With PBE+U, we obtain for SnMnCsF₇ [Cmcm] a heat of formation of -2.95 eV per atom. With optB88-vdW, we obtain for NbBr5 [I4/m] (remark: doubtful: it includes the strain energy of another functional's geometry) a heat of formation of -1.11 eV per atom. Measurements on NbBr5 (phase not stated) find a formation enthalpy of -556.4 kJ/mol (298 K). With PBE+U, we obtain for Cr₂BiNa₃O₆ [C2/m] a heat of formation of -2.00 eV per atom. Calculations on Si₅C₃ [P4̄3m] with PBEsol yield a heat of formation of 0.16 eV per atom. Calculations on W₃Hf₂N₅ [I4/mmm] with PBEsol yield a heat of formation of -0.78 eV per atom. With PBEsol, we obtain for InGa3Al2As6 [Cm] (remark: doubtful: it includes the strain energy of another functional's geometry) a heat of formation of -0.31 eV per atom. Calculations on NbWO₄ [P4̄2₁m] with PBE yield a heat of formation of -2.19 eV per atom. With optB88-vdW, we obtain for Ti₇C₂N₅ [C2/m] (C2/m order with 43% unlike pairs) (remark: doubtful: it includes the strain energy of another functional's geometry) a heat of formation of -1.73 eV per atom. Calculations on CdVLu [Fmm2] with MACE-MPA-0 (machine-learned potential) (remark: doubtful: it relaxed to a cell whose proportions differ from the given one's by over 8%) yield a heat of formation of 0.19 eV per atom. Calculations on Mg₃S₂Se [P3̄m1] with PBE+D3(BJ) yield a heat of formation of -1.49 eV per atom. Calculations on ZrTaN₂ [P3m1] with PBE yield a heat of formation of -0.97 eV per atom. Calculations on RuPbO₃S [Amm2] with PBE (remark: doubtful: it includes the strain energy of another functional's geometry) yield a heat of formation of -0.59 eV per atom. Calculations on SnZnAc₂ [Fm3̄m] with PBEsol yield a heat of formation of -0.45 eV per atom. Calculations on InY₂N₃ [P3̄m1] with PW91 yield a heat of formation of -1.31 eV per atom. With WC, we obtain for Tl₃SbS₃ [R3m] a heat of formation of -0.32 eV per atom. With LDA, we obtain for ZrSrC₂I₂ [Cm] a heat of formation of -0.89 eV per atom.